compound	symmetry	system	method	density of electronic states g(E) within roughly 0.4 eV on either side of the Fermi level [states/eV per atom]
Sc2IrNi2Pt	P1	-	HSE12s	0.592
WMoRuCo$_5$	C2	-1.6% strain applied along the [010] axis	optPBE-vdW	0.921